Computed values

According to r²SCAN, Ag1 Pd12 Ti3 [P4/mmm, No. 123] has a permittivity at 633 nm (ε1) of -5.9 and a permittivity at 633 nm (ε2) of 41.

According to r²SCAN, Ca2Pt2Zn3 [C2/m] has a permittivity at 633 nm (ε1) of -11 and a permittivity at 633 nm (ε2) of 9.8.

At the r²SCAN level, LaNiCuGaSn [P4/nmm] shows a permittivity at 633 nm (ε1) of -3.2 and a permittivity at 633 nm (ε2) of 14.

At the r²SCAN level, Al1 Zr8 [I4/mmm, No. 139] shows a permittivity at 633 nm (ε1) of -5.6 and a permittivity at 633 nm (ε2) of 19.

According to r²SCAN, Rh1 Sc3 [Pnma, No. 62] has a permittivity at 633 nm (ε1) of -1.3 and a permittivity at 633 nm (ε2) of 19.

At the r²SCAN level, In1 Sr1 Zn1 [P6_3/mmc, No. 194] shows a permittivity at 633 nm (ε1) of -11 and a permittivity at 633 nm (ε2) of 12.

According to r²SCAN, Ga1 La1 Rh2 [Pmmn, No. 59] has a permittivity at 633 nm (ε1) of -0.35 and a permittivity at 633 nm (ε2) of 26.

At the r²SCAN level, Hf1 In1 Zr2 [P4/mmm, No. 123] shows a permittivity at 633 nm (ε1) of -4.4 and a permittivity at 633 nm (ε2) of 22.

According to r²SCAN, Ba1 Cu4 P2 Sn1 [P4/mmm, No. 123] has a permittivity at 633 nm (ε1) of -1.5 and a permittivity at 633 nm (ε2) of 12.

According to r²SCAN, Al1 Bi1 C2 Hf4 [P-6m2, No. 187] has a permittivity at 633 nm (ε1) of 0.45 and a permittivity at 633 nm (ε2) of 15.

At the r²SCAN level, Nb3 Ti1 [Fm-3m, No. 225] shows a permittivity at 633 nm (ε1) of -4.0 and a permittivity at 633 nm (ε2) of 16.

At the r²SCAN level, Ga8 La3 Zn3 [C2/m, No. 12] shows a permittivity at 633 nm (ε1) of -4.7 and a permittivity at 633 nm (ε2) of 31.